Computed values

HSE06, as a correction to r2SCAN+rVV10 run on ordered ZnSnAs0.5P1.5 (11-1) surface in C2 finished: HSE06 ionization potential = 5.44 eV, hybrid-functional (HSE06) electron affinity at the most stable facet = 3.99 eV
HSE06, as a correction to r2SCAN+rVV10 run on AlAsO3 in R-3, (0001) surface finished: HSE06 ionization potential = 6.37 eV, hybrid-functional (HSE06) electron affinity at the most stable facet = 1.28 eV
HSE06, as a correction to r2SCAN+rVV10 run on Hg4BeSe5 in I-4, (100) surface finished: HSE06 ionization potential = 5.58 eV, electron affinity (EA) from the HSE06 hybrid functional = 4.96 eV
HSE06, as a correction to r2SCAN+rVV10 run on AgAl3As2Te2 (114) surface in P-4m2 finished: HSE06 ionization potential = 5.24 eV, electron affinity (EA) from the HSE06 hybrid functional = 3.70 eV
HSE06, as a correction to r2SCAN+rVV10 run on AgCdGaTe3 in I-42d, (110) surface, against: water finished: HSE06 ionization potential = 5.45 eV, electron affinity (EA) from the HSE06 hybrid functional = 4.12 eV
HSE06, as a correction to r2SCAN+rVV10 run on HgBeTe2 in I-42d, (110) surface finished: HSE06 ionization potential = 5.46 eV, hybrid-functional (HSE06) electron affinity at the most stable facet = 3.55 eV
HSE06, as a correction to r2SCAN+rVV10 run on ZnInPS (11-20) surface in R3m finished: HSE06 ionization potential = 5.63 eV, hybrid-functional (HSE06) electron affinity at the most stable facet = 3.86 eV
HSE06, as a correction to r2SCAN+rVV10 run on ordered AgInTe1.5S0.5 (110) surface in C2 finished: HSE06 ionization potential = 5.52 eV, hybrid-functional (HSE06) electron affinity at the most stable facet = 4.34 eV